Calculations on ordered MoS0.25Se1.75 (Pm) (+2.4% uniaxial strain along [100], other dimensions held) with rVV10 (remark: doubtful) yield a CBM effective mass of 0.60 m_0.